Q: What does r2SCAN+rVV10 give for the reaction HfCl4 → HfCl3* + Cl* at a full inhibitor layer of diethyl disulfide (bound by Et2S2 → 2 C2H5S*; 2.5 per nm²) on clean (0001) facet of Ru (1.57 nm² surface unit cell) (remark: the inhibitors move aside, over an unknown barrier)?
A: The r‡(Hf–Cl) for the reacting atoms is 2.88 angstrom, the r‡(Hf–Ru) for the reacting atoms is 2.63 angstrom and the r‡(Cl–Ru) for the reacting atoms is 2.93 angstrom.

Task: estimate the r2SCAN+rVV10 result for the reaction HfCl4 → HfCl3* + Cl* at a full inhibitor layer of HCOOH (bound by HCOOH → CHO2* + ½ H2; 7.4 per nm²) on bare W(110) (1.48 nm² cell) (remark: the inhibitors move aside, over an unknown barrier).
Answer: r‡(Hf–Cl) for the reacting atoms 2.66 angstrom and r‡(Cl–W) for the reacting atoms 3.36 angstrom